Simulation summary

Compound & Space group & System & Theory & Result \\
\hline
La3Mg4Lu & P4/mmm, No. 123 & +2.25% biaxial strain in the (001) plane, other dimensions held & r2SCAN+D4 & density of states within about 0.2 eV of the Fermi level 1.131 states/eV per atom; energy relative to the unstrained cell 7.586 meV/atom; mean in-plane stress, positive in tension 1.648 GPa \\
TiAl2 & Cmmm, No. 65 & at 3 GPa & PBEsol & density of states within about 0.2 eV of the Fermi level 0.434 states/eV per atom \\
Nb2V2B3 & C2/m, No. 12 & - & SCAN+rVV10 & density of states within about 0.2 eV of the Fermi level 0.407 states/eV per atom \\
CdO (cadmium oxide) & Fm-3m, No. 225 & +2% biaxial strain in the (001) plane & r2SCAN & density of states within about 0.2 eV of the Fermi level 0.060 states/eV per atom; energy relative to the unstrained cell 6.400 meV/atom; mean in-plane stress, positive in tension 3.863 GPa \\
MoPt2 & Immm, No. 71 & at 4 GPa & HSE12s & density of states within about 0.2 eV of the Fermi level 0.489 states/eV per atom; mean Fermi velocity 6.476 10⁵ m/s \\
CdMnAu2 & Fm-3m & - & r2SCAN & density of states within about 0.2 eV of the Fermi level 0.339 states/eV per atom; mean Fermi velocity 10.85 10⁵ m/s; spin polarisation near the Fermi level -24.14 %; shear modulus (Hill average) 23.47 GPa; Young's modulus (Hill average) 65.85 GPa; elastic constant C11 119.6 GPa \\
Sr3Ga2SnGe & Imm2, No. 44 & - & r2SCAN & density of states within about 0.2 eV of the Fermi level 0.260 states/eV per atom \\
NbSnS2Se2 & C2/m, No. 12 & +1.5% shear strain between [010] and [001] & rVV10 & density of states within about 0.2 eV of the Fermi level 0.412 states/eV per atom; energy relative to the unstrained cell 0.580 meV/atom; shear stress 0.520 GPa \\
FeSnPb & Ima2, No. 46 & - & PBEsol & density of states within about 0.2 eV of the Fermi level 0.709 states/eV per atom; spin polarisation near the Fermi level -29.36 %; largest spin moment on one atom 2.032 μB \\
Mo3Co2Cu3 & R32, No. 155 & on the lattice of Mo3Ir2Cu3 & HSE06 & density of states within about 0.2 eV of the Fermi level 0.525 states/eV per atom; spin polarisation near the Fermi level -25.21 %; largest spin moment on one atom 1.979 μB \\
CuZnSi2O6 & P3m1, No. 156 & - & PBEsol+SOC & density of states within about 0.2 eV of the Fermi level 0.169 states/eV per atom; largest spin moment on one atom 0.617 μB; largest orbital moment on one atom, in size 0.079 μB \\
Zr2IrNiGe4 & Pm & +3% uniaxial strain along [001], other dimensions held & LDA & density of states within about 0.2 eV of the Fermi level 0.378 states/eV per atom \\